Compound; Symmetry; Case; Theory; Remark; Result
HfWN2; P-6m2; (11-20) surface, 7.3 Å film; r2SCAN; -; surface energy γ 2.7 J/m²
YScO3(11-20) surface; P3m1; slab thickness = 5.3 Å; PBEsol; doubtful: it includes the strain energy of another functional's geometry; surface energy γ 1.5 J/m²
Hf3SeS5; P31m; -; LDA; -; effective mass of electrons 0.50 m_0
ScInN2; C2; Sn substituting for Sc (site 1 of 3), 1 in 9; PBE; doubtful; mean distance between the dopant and its 6 nearest neighbours 2.307 Å